Zn2OsY3 [P4/mmm] by optB88-vdW → lowest optical-branch frequency at the BZ center (negative for an imaginary mode) 72.70 1/cm
LiMgPdSn-type CoFeVSi by BEEF-vdW → lowest optical-branch frequency at the BZ center (negative for an imaginary mode) 233.9 1/cm
InSiTe3 [P-31m] by MACE-MPA-0+D3(BJ) (machine-learned potential) → lowest optical-branch frequency at the BZ center (negative for an imaginary mode) 33.22 1/cm
InTlNa2Br4 [P2/m], ε_[100] = +1.5%, uniaxial by MACE-MPA-0 (machine-learned potential) → lowest optical-branch frequency at the BZ center (negative for an imaginary mode) 28.62 1/cm
Ir4PtNb [F-43m] by PET-OMat-S (machine-learned potential) → lowest optical-branch frequency at the BZ center (negative for an imaginary mode) -90.08 1/cm
Zn2HgCdSe4 [P3m1], +2.25% [11-20]/[1-100] shear strain by PBEsol → lowest optical-branch frequency at the BZ center (negative for an imaginary mode) 21.40 1/cm
BeMg3N2O [P4/mmm] by PBEsol → lowest optical-branch frequency at the BZ center (negative for an imaginary mode) 177.9 1/cm, average electronic part of the relative permittivity 4.787, mean long-wavelength refractive index 2.188
InLi2I3 [P-4m2], pressurized to 4 GPa by r²SCAN → lowest optical-branch frequency at the BZ center (negative for an imaginary mode) 22.07 1/cm, average electronic part of the relative permittivity 4.773, mean long-wavelength refractive index 2.185, signed birefringence (nε − nω) -0.134
YNa2Ba [P4/mmm], cell parameters taken from BaCa2Y by PBEsol → lowest optical-branch frequency at the BZ center (negative for an imaginary mode) 42.92 1/cm
Nb3Ta4 [P6/mmm], -1.2% (0001) biaxial strain by HSE06 → lowest optical-branch frequency at the BZ center (negative for an imaginary mode) 85.75 1/cm
ZnMgRb2STe2 [Cm] by PET-OMAD-S (machine-learned potential) → lowest optical-branch frequency at the BZ center (negative for an imaginary mode) 46.45 1/cm
AlMg2AgSe4 [I-42m] by PBEsol → lowest optical-branch frequency at the BZ center (negative for an imaginary mode) 42.53 1/cm, average electronic part of the relative permittivity 5.849, orientation-averaged phonon thermal conductivity at 300 K 2.440 W/m-K, lattice thermal conductivity κ⊥ (normal to c) at 300 K 2.472 W/m-K, lattice thermal conductivity in the c direction at 300 K 2.376 W/m-K, average κL at 300 K (isotopically pure) 2.466 W/m-K
HgCd4S4Te [Imm2] by HSE06 → lowest optical-branch frequency at the BZ center (negative for an imaginary mode) 29.93 1/cm
BiCdS2I [C2/m] by HSE06 → lowest optical-branch frequency at the BZ center (negative for an imaginary mode) 22.20 1/cm
IrNb [Cmmm] by PBEsol → lowest optical-branch frequency at the BZ center (negative for an imaginary mode) 70.34 1/cm
cubic ThO2, ε_[111] = -2.25%, uniaxial by r²SCAN → lowest optical-branch frequency at the BZ center (negative for an imaginary mode) 271.4 1/cm, orientation-averaged phonon thermal conductivity at 300 K 16.81 W/m-K, lattice thermal conductivity κ⊥ (normal to c) at 300 K 16.16 W/m-K, lattice thermal conductivity in the c direction at 300 K 18.13 W/m-K, average κL at 300 K (isotopically pure) 16.83 W/m-K [observed: unstrained ThO2 (Fm-3m): thermal conductivity = 10 W/(m K), thermal conductivity = 13 W/(m K) (300 K); unstrained ThO2 (cubic, Fm-3m): thermal conductivity = 10 W/(m K) (ceramic, 293 K)]